crystal	symmetry	system	method	remark	result
unsupported 6-cation-layer HfO$_2$ (100) slab cleaved from the antipolar Pbca phase	-	top and bottom surfaces each with 2 NH$_3$ added per 26 Å², Miller indices of the 10.0 × 5.2 × 5.0 Å cell	r2SCAN+rVV10	not checked against measurements	surface energy γ (mean of both faces, relative to the crystal and free NH3 at 0 K) 0.7 J m⁻²; energy with respect to the bulk monoclinic (P21/c) phase and isolated NH$_3$ at 0 K 228.2 meV per cation; energy of the parent bulk crystal relative to the bulk monoclinic (P21/c) phase 24.0 meV per cation; ΔE$_{ads}$ per NH$_3$ vs. the bare slab (exothermic if negative) -1.333 eV
free-standing (110) slab of polar orthorhombic (Pca21) ZrO$_2$ with 8 cation layers	-	top and bottom surfaces each with 3 adsorbed H$_2$O per 37 Å² cell, polar direction c	r2SCAN+rVV10	this method missed its lab check	surface energy γ (mean of both faces, relative to the crystal and free H2O at 0 K) -0.3 J m⁻²; ΔE$_{ads}$ per H$_2$O vs. the bare slab (exothermic if negative) -1.705 eV
free-standing (001) slab of monoclinic (P21/c) Hf$_{0.5}$Zr$_{0.5}$O$_2$ with 6 cation layers	-	strained +1.5% along both in-plane axes, Hf and Zr on alternating atomic planes, nothing adsorbed	one-shot HSE06 on r2SCAN+rVV10 orbitals and geometries	not checked against measurements	surface energy γ (mean of both faces, relative to the equally strained crystal) 1.6 J m⁻²; total energy referenced to the zero-strain bulk monoclinic phase (space group P21/c) 472.7 meV per cation; total energy of the uncleaved crystal at matching strain relative to that of undeformed monoclinic bulk (space group P21/c) 23.6 meV per cation
free-standing (0001) film of 4 cation layers cut from layered hexagonal (P63/mmc) AlN	-	indices based on a 3.3 × 3.3 × 4.1 Å unit cell, bare surfaces	one-shot HSE06 on r2SCAN+rVV10 orbitals and geometries	not checked against measurements	surface energy γ (mean of both faces) 0.9 J m⁻²; energy referenced to the bulk hexagonal wurtzite (P63mc) crystal 486.5 meV per cation; energy of the crystal that it was cut from relative to the bulk wurtzite (P63mc) phase 227.3 meV per cation
free-standing wurtzite (P6_3mc) GaN(11$\bar{2}$0) slab with 10 cation layers	-	ε$_∥$ = +2% (biaxial), no surface passivation	LDA on r2SCAN+rVV10 geometries	not checked against measurements	surface energy γ (mean of both faces, relative to the equally strained crystal) 1.9 J m⁻²; energy relative to the bulk wurtzite (P63mc) phase without strain 395.8 meV per cation; energy of the equally strained crystal that it was cut from relative to the bulk wurtzite (P63mc) phase without strain 42.4 meV per cation; magnitude of the vacuum potential step across the slab 0.00 eV
TiSi$_2$	Fddd, No. 70	(111) surface plane, outer planes as cut: Si/Si/Ti/Ti at depths of 0.0/0.9/1.3/2.2 Å, axes: 4.8 × 8.3 × 8.5 Å	optB88-vdW//rev-vdW-DF2	not checked against measurements; in this method the crystal is unstable against its neighbouring phases	surface energy γ 1.6 J m⁻²
free-standing slab model of the anatase (I41/amd) TiO$_2$ (112) surface containing 6 cation layers	-	H$_2$O adsorbed on both faces, 3 per 29 Å² on each	r2SCAN+rVV10	this method missed its lab check	surface energy γ (mean of both faces, relative to the crystal and free H2O at 0 K) -0.7 J m⁻²; ΔE$_{ads}$ per H$_2$O vs. the bare slab (exothermic if negative) -1.122 eV
a free-standing (111) film of 5 cation layers cut from cubic (fluorite, Fm-3m) CeO2	-	with 7 H2O taken up on each face per 51 Å² cell	r2SCAN+rVV10	this method missed its lab check	surface energy γ (mean of both faces, relative to the crystal and free H2O at 0 K) -0.7 J m⁻²; ΔE$_{ads}$ per H$_2$O vs. the bare slab (exothermic if negative) -0.820 eV
ZrAl3	I4/mmm	(101) surface, outer planes as cut: Al/Zr/Al/Zr at depths of 0.0/0.5/1.0/1.4 Å, axes: 4.0 × 4.0 × 17.3 Å	rev-vdW-DF2	not checked against measurements	surface energy γ (at mid-range chemical potentials) 2.0 J m⁻²; surface energy γ (Al-poor limit) 1.9 J m⁻²; surface energy γ (Al-rich limit) 2.1 J m⁻²
Rh$_2$Si	Pnma, No. 62	(101) surface plane, outer planes as cut: Si/Si/Rh/Rh at depths of 0.0/1.0/1.3/1.5 Å, axes: 5.5 × 3.9 × 7.4 Å	RPBE//rev-vdW-DF2	not checked against measurements	surface energy γ (at mid-range chemical potentials) 1.9 J m⁻²
a free-standing (-201) film of 6 cation layers cut from β (C2/m) Ga2O3	-	indexed on a 12.2 × 3.0 × 5.8 Å cell, at +2% biaxial strain, bare	r2SCAN on r2SCAN+rVV10 geometries	not checked against measurements	surface energy γ (mean of both faces, relative to the equally strained crystal) 1.0 J m⁻²; energy relative to the bulk β (C2/m) phase without strain 250.6 meV per cation; energy of the equally strained crystal that it was cut from relative to the bulk β (C2/m) phase without strain 17.5 meV per cation; magnitude of the vacuum potential step across the slab 0.00 eV
a free-standing (100) film of 12 cation layers cut from rock salt (Fm-3m) ZnO	-	bare	one-shot HSE06 on r2SCAN+rVV10 orbitals and geometries	not checked against measurements	surface energy γ (mean of both faces) 0.7 J m⁻²; energy referenced to the bulk hexagonal wurtzite (P63mc) crystal 318.3 meV per cation; energy of the crystal that it was cut from relative to the bulk wurtzite (P63mc) phase 256.7 meV per cation